{"formula": "Ba4BiTe2Br", "sg": "I4/mmm", "xc": "r2SCAN+rVV10", "stiffness coefficient c11 [GPa]": 75.7, "stiffness coefficient c12 [GPa]": 7.5, "stiffness coefficient c13 [GPa]": 7.8, "stiffness coefficient c33 [GPa]": 64.4, "stiffness coefficient c44 [GPa]": 10.3, "stiffness coefficient c66 [GPa]": 11.1}
{"formula": "YMg2Ga6", "sg": "P6/mmm", "xc": "DFT (r2SCAN)", "stiffness coefficient c11 [GPa]": 112, "stiffness coefficient c12 [GPa]": 50.5, "stiffness coefficient c13 [GPa]": 56.9, "stiffness coefficient c33 [GPa]": 56.9, "stiffness coefficient c44 [GPa]": 34.0}